We ran RPBE on interstitial B at the coincidence interface of tetragonal MoSi2(110) with Ti(0001) (one solute atom per 0.71 nm², matched at 4:9 surface cells, rotated by 0.1°, Ti strained by 2.8% and 2.5%) (remark: not checked against measurements; an idealized interface, with no sites tried inside the Ti; a lower, rearranged form isn't counted) and found that its segregation energy for the energetically preferred site, interstitial solute in bulk MoSi₂ as reference (negative = stable segregation) is -2.04 eV.